DFT results

r2SCAN+rVV10 run on H-terminated Ge(001)-(2×1) except at the reaction site, reaction SiH3CH3(g) → SiH2CH3* + H* (dissociative adsorption) at the two atoms of one dimer (bare Ge and bare Ge), periodic surface cell, 2.56 nm² (remark: this method missed its lab check on barriers) finished: energy barrier measured from the adsorbed state = 0.64 eV, E_TS relative to separated reactants = 0.15 eV, backward reaction barrier = 1.89 eV, overall energy barrier (largest rise from any state to a later one) = 0.64 eV
ωB97M-V/C-PCM//B3LYP-D4 run on cleavage of the Si–Si bond in the Si cluster model Si(SiH₃)₂(OH)-SiH₃ by HF in water, no further explicit waters, etchant at 1 mol/L, direct path with no adduct (remark: this method missed its lab check) finished: largest free energy barrier at 25 °C measured from the reactants or any preceding minimum = 163.1 kJ/mol, base-10 logarithm of the per-bond Eyring rate in s⁻¹ at 25 °C and an etchant concentration of 1 mol L⁻¹ = -15.8
ωB97M-V/SMD//B3LYP-D4 run on the aqueous cleavage of the Si-Cl bond of SiCl2(OH)-Cl by water (helped by HF), 3 further explicit waters, etchant at 1 mol/L, associative path (remark: this method missed its lab check) finished: Δ‡G at 25 °C (greatest increase from the reactants or any preceding local minimum, counting those off the path) = 55.4 kJ/mol, base-10 logarithm of the per-bond Eyring rate in s⁻¹ at 25 °C and an etchant concentration of 1 mol L⁻¹ = 3.1, log_10 of the per-bond second-order Eyring rate constant (M⁻¹ s⁻¹) at 25 °C in the dilute limit = 4.4
r2SCAN meta-GGA run on amorphous InGaZnO4, O atom (bonded to 3 Ga; 2.83 Å from the defect) at an O vacancy holding one H (charge +1; as H on metal; the missing O was bonded to 2 Ga and 1 Zn; nearest metals Ga at 1.9 Å, Zn at 2.4 Å, Ga at 2.9 Å, Ga at 3.0 Å and In at 3.5 Å) (remark: such values missed their lab check; a learned potential made the glass) finished: NQCC C_Q for ¹⁷O = 4.65 MHz, asymmetry parameter of the nuclear quadrupole interaction = 0.76
rev-vdW-DF2//r2SCAN+rVV10 run on InMe3 adsorbed on bare Si(100), with buckled dimers (p(2×2)), not dissociated, surface concentration 0.85E14 cm-2 (remark: the same calculation in r2SCAN+rVV10 missed its lab check; at best metastable, as a reacted form is lower in r2SCAN+rVV10) finished: electronic adsorption energy ΔE_ads, exothermic negative = -0.64 eV
rev-vdW-DF2 run on reaction Cu(CH3N(CH3)CH2C(CH3)O)(dmap)* → Cu(dmap)* + CH3N(CH3)CH2C(CH3)O* on Al-terminated θ-CuAl2(001), dmap: 1-dimethylamino-2-propoxide (remark: this method puts whole depositions too far uphill; a bond is so stretched that an adsorbate may be little more than its pieces) finished: Δ_rE for separately adsorbed species = -0.92 eV
RPBE//rev-vdW-DF2 run on the reaction Ta(CH3)* → Ta* + CH3* on N-terminated ε-TaN(10-11) finished: intrinsic activation energy of the surface step, from the adsorbed reactant = 1.19 eV
DD-PBE0 run on interstitial O in amorphous Ga-Zn oxide (Ga:Zn = 1:1), at a site where it rests at charge 0 as a peroxide ion, with O bonded to Zn at 1.99 Å, Ga at 2.01 Å, and O bonded to Ga at 1.89 Å, Fermi level at the conduction band minimum, against ½O2 (remark: a learned potential made the glass; not checked against measurements, and a related check on crystals missed; one site in one model) finished: defect formation energy, q = 0 = 1.02 eV
r2SCAN + Kubo-Greenwood on PBEsol geometries run on PtSi (Pnma), random substitution of silicon by platinum, 6% of Si sites, equivalent to 3.0 per 100 total lattice sites, no thermal vibrations, isotropic average (remark: not checked against measurements; the perfect host distorts too; part may come from the host's own distortion) finished: ρ_res = 46.2 micro-ohm cm, residual resistivity per unit defect concentration = 15 μΩ cm per % of sites
transition-state theory on r2SCAN+rVV10 run on amorphous SiO₂ with 4.1×10¹⁴ OH/cm², reaction O-[C3H9Si]* + AlEt3 → O-AlEt2* + [C3H9Si]Et (AlEt3 = triethylaluminium) at a full inhibitor layer of (dimethylamino)trimethylsilane (bound by SiMe3(NMe2) + H* → SiC3H9* + C2H7N; 2.8 per nm²), less one molecule per cell,, 1.45 nm² surface unit cell, gas-phase pressure of 10 Pa (remark: not checked against measurements; one patch of a glass that a learned potential made; the slab has a lower form; with estimated vibrations) finished: log10 of net reaction events per site per second at 150 °C, disregarding competing reactions = -17.0, log10 of net reaction events per site per second at 250 °C, disregarding competing reactions = -14.2, log10 of net reaction events per site per second at 350 °C, disregarding competing reactions = -12.3
transition-state theory with Eckart tunneling on ωB97M-V//ωB97X-D3(BJ) run on the gas-phase ligand exchange Pt(CH3)2(CO)2 + AlCl3 → Pt(CH3)Cl(CO)2 + Al(CH3)Cl2 (remark: not checked against measurements; overstated, as the saddle lies below the reactants) finished: log10 of the bimolecular rate constant in cm³/(molecule·s) at 100 °C (high-pressure limit) = -16.5, log10 of the bimolecular rate constant in cm³/(molecule·s) at 200 °C (high-pressure limit) = -16.3, log10 of the bimolecular rate constant in cm³/(molecule·s) at 300 °C (high-pressure limit) = -16.1, log10 of the bimolecular rate constant in cm³/(molecule·s) at 400 °C (high-pressure limit) = -16.0
LAK ΔSCF on r2SCAN geometries run on monoclinic HfO₂(001) film with Ti₃AlC(001) top and bottom electrodes, Al atom (bonded to 12 Ti at 2.82 to 3.06 Å; 4.1 Å into the electrode from the electrode's outer plane) in a stack (remark: atoms' shifts narrowly missed their lab check; one small model of the interface; the stack's own moments are left out; the frozen core made Al's shifts 12% off in test molecules) finished: E_B(Al 2p) − mean E_B(Al 2p, electrode interior) = 0.07 eV